2H-gallium(II) sulfide, substitutional Re on the S site, 1 out of 16 | r2SCAN+rVV10 | a-axis lattice constant 3.586 Å | cell length c 14.97 Å | average distance from the dopant site to its 3 nearest neighbors 2.550 Å | change in cell volume per atom -3.175 %
In4GaAlSb6 (C2), Tl substituting for In (site 1 of 4), 1 in 12 | SevenNet-0 (machine-learned potential) | energy of substitution -0.09 eV
BaSrCdAs2 (Cmc21) | r2SCAN | a-axis lattice constant 4.547 Å | lattice constant b 17.66 Å | cell length c 7.631 Å
ordered V3Sn0.5Ge0.5 (Pm-3), substitutional Zn on the Ge site, 1 out of 4 | r2SCAN+D3(BJ) | electronic DOS in a window of about ±0.4 eV centered on the Fermi energy 1.240 states/eV per atom
LaAuZnAs2 (P3m1), neutral missing Zn atom, 45-atom supercell, referenced to the pure elements | vdW-DF-C09 (remark: doubtful: it includes the strain energy of another functional's geometry) | E_form 1.09 eV
Ru2PtGa3 (Cmmm) | PBEsol | electronic DOS in a window of about ±0.2 eV centered on the Fermi energy 0.238 states/eV per atom
Na2MnSnO4 (P2/m), substitutional Al on the Mn site, 1 out of 4 | SOGGA (remark: doubtful: it includes the strain energy of another functional's geometry) | energy of substitution -2.79 eV
Mg2Hf2Ti (I4/mmm), neutral missing Hf atom, 25-atom supercell, referenced to the pure elements | r2SCAN+SOC (remark: doubtful: it includes the strain energy of another functional's geometry) | E_form 2.19 eV
Sc3ZnAl3Si2(10-10) surface (P-62m), film thickness 17.4 Å | MACE-MPA-0 (machine-learned potential) | surface energy 1.40 J/m2
KTlCl4 (I41/a) | PET-OMAD-S (machine-learned potential) | formation energy per atom -1.17 eV/atom
AuCrTe2(11-20) surface (R-3m), film thickness 3.9 Å | HSE06 (remark: doubtful: it includes the strain energy of another functional's geometry) | surface energy 0.39 J/m2
Mg5PdCu4(1 1 0) surface (P4/mmm), film thickness 6.6 Å | r2SCAN | surface energy 1.12 J/m2
Au3Cu2 (I4/mmm), substitutional Li on the Cu site, 1 out of 10 | r2SCAN+rVV10 (remark: doubtful: it includes the strain energy of another functional's geometry) | energy of substitution -0.98 eV
HfTa2V3C6 (P4mm), neutral missing vanadium atom (site 1 of 3), 48-atom supercell, referenced to the pure elements | SG4 (remark: doubtful: it includes the strain energy of another functional's geometry) | E_form 4.58 eV
lithium hexahydridoplatinate(IV) (Fm-3m), (1 1 1) surface, film thickness 3.8 Å | WC | IP 6.43 eV
ScSe2 (P-1), sheet, 3 layers | rVV10 | cleavage energy Ecl 0.46 J/m2